{"formula": "alpha-alumina", "sg": "R-3c", "case": "nearest-neighbor N(O)–Zr(Al) pair, charge +1, spin 1/2, about C1 symmetry, nucleus: Al with 5 O at 1.81 to 2.03 Å and 1 N at 1.93 Å, 1.93 Å from the atom with the most spin", "xc": "HSE", "remark": "the isotropic part lacks core polarization", "principal ²⁷Al hyperfine coupling of smallest magnitude [MHz]": -20.3, "principal ²⁷Al hyperfine coupling of second-largest magnitude [MHz]": -24.3, "largest-magnitude principal value of the ²⁷Al hyperfine tensor [MHz]": -24.4}
{"formula": "wurtzite aluminum nitride", "case": "Pt(Al), charge 0, spin 3/2, about C3v symmetry, nucleus: Al with 4 N at 1.89 to 1.91 Å, 5.02 Å from the atom with the most spin", "xc": "HSE", "remark": "the isotropic part lacks core polarization", "principal ²⁷Al hyperfine coupling of smallest magnitude [MHz]": 2.13, "principal ²⁷Al hyperfine coupling of second-largest magnitude [MHz]": 2.13, "largest-magnitude principal value of the ²⁷Al hyperfine tensor [MHz]": 3.41}